Simulation summary

r²SCAN+rVV10 predicts that the band of the bend of SiH bonded to three Si (2 modes per cell) at the reacting site after the step SbH3(g) → SbH2* + H* (at the two atoms of one dimer (bare Si and bare Si)) on clean Si(001)-2×1 (2.4 nm² cell) (remark: not checked against measurements; the product may have lower forms) has an IR intensity per cell with the field normal to the surface of 0.5 km/mol.

r²SCAN+rVV10 gives the band of the bend of OH bonded to two Hf (the 3rd highest in wavenumber of 4 such; one mode per cell) at the reacting site after the step O-H* + SiH3(NSi2H6) → O-SiH3* + disilazane on hydroxylated m-HfO$_2$($\bar{1}$11) surface (OH coverage: 2.3 nm⁻² terminal, 2.3 nm⁻² bridging) (in-plane cell area of 1.3 nm²) (remark: not checked against measurements; the product may have lower forms) an IR intensity per cell with the field normal to the surface of 12 km/mol.

r²SCAN+rVV10 gives the band of the skeletal bend at CH bonded to two C and Ru (mixed with the bend of CH bonded to two C and Ru; skeletal bend at Ru bonded to five C and two O; the higher in wavenumber of 2 such; one mode per cell) at the reacting site before the step O-Ru(C5H5)* + H2O + H2O → O-Ru(OH)* + CpH + H2O (earlier: RuCp2 binds at O-H and loses Cp as CpH) on α-cristobalite SiO2(101) with 4.9 single silanols per nm² (1.6 nm² cell) (remark: not checked against measurements) an IR intensity per cell with the field normal to the surface of 1.9 km/mol.

PBEsol gives the band of the torsion of OH bonded to Ga (one mode per cell) at the reacting site before the step O-HfCl3* + H2O → O-HfCl2(OH)* + HCl (earlier: HfCl4 binds at O-H and loses Cl as HCl) on amorphous InGaZnO4 with 6.9 OH per nm² (1.2 nm² cell) (remark: not checked against measurements; one small patch, and a learned potential made the glass; other bonds also changed, which the equation doesn't show) an IR intensity per cell with the field normal to the surface of 0.6 km/mol.

PBEsol gives the band of the symmetric C-H stretch of CH2 bonded to C and Zn (one mode per cell) at the reacting site after the step ZnEt2 → ZnEt* + Et* on bare Ru(0001) (1.0 nm² cell) (remark: not checked against measurements; the product may have lower forms) an IR intensity per cell with the field normal to the surface of 3.1 km/mol.

PBEsol predicts that the band of the Hf-O stretch of O bonded to two Al and Hf (mixed with the Al-O stretch of O bonded to two Al and Hf; one mode per cell) at the reacting site after the step O-H* + HfCl4 → O-HfCl3* + HCl on hydroxylated α-Al2O3(0001), with 15.3 bridging OH per nm² (1.4 nm² cell) (remark: not checked against measurements; the product may have lower forms) has an IR intensity per cell with the field normal to the surface of 100 km/mol.

PBEsol predicts that the band of the scissor of NH2 bonded to Si (5 modes per cell) at the reacting site before the step N-H* + Hf(NMe2)4 → N-Hf(NMe2)3* + HNMe2 on β-Si$_3$N$_4$(0001) with 6.0 NH$_2$/nm² and 6.0 NH/nm² (in-plane cell area of 1.5 nm²) (remark: not checked against measurements; rough, from few k-points) has an IR intensity per cell summed over both in-plane directions of 42 km/mol.

PBEsol gives the band of the skeletal bend at CH bonded to two C and two Mo (mixed with the bend of CH bonded to two C and two Mo; the higher in wavenumber of 2 such; one mode per cell) at the reacting site before the step C5H5* → C5H4* + H* (earlier: Cp is adsorbed alone) on adsorbate-free Mo(110) (in-plane cell area of 1.1 nm²) (remark: not checked against measurements) an IR intensity per cell with the field normal to the surface of 0.0 km/mol.

r²SCAN+rVV10 gives the band of the bend of CH bonded to two C and Rh (mixed with the bend of CH bonded to two C and Ru; the 6th highest in wavenumber of 6 such; 4 modes per cell) at the reacting site after the step RuCp2 → Ru(C5H5)* + C5H5* on adsorbate-free Rh(111) (in-plane cell area of 1.0 nm²) (remark: not checked against measurements; the product may have lower forms) an IR intensity per cell with the field normal to the surface of 21 km/mol.

rev-vdW-DF2 gives the band of the antisymmetric Mo-O stretch of O bonded to Mo (mixed with the bend of NH bonded to three Al; one mode per cell) at the reacting site after the step O-H* + MoO2Cl2 → O-MoO2Cl* + HCl on (OH + H)/AlN(10$\bar{1}$0) at full coverage (one OH atop each surface Al, one H atop each surface N) (in-plane cell area of 0.9 nm²) (remark: not checked against measurements; the product may have lower forms) an IR intensity per cell with the field normal to the surface of 68 km/mol.